Computed values

HfPd5P [P4/mmm]
functional: DFT-r2SCAN
atomic volume: 15.5 Å³/atom

V3RuRh6 [P2_1/m]
functional: DFT-r2SCAN
atomic volume: 13.5 Å³/atom

Mg15Zn [P-6m2]
functional: DFT-r2SCAN
atomic volume: 21.9 Å³/atom

Y4C2F [Imma]
functional: DFT-r2SCAN
atomic volume: 19.0 Å³/atom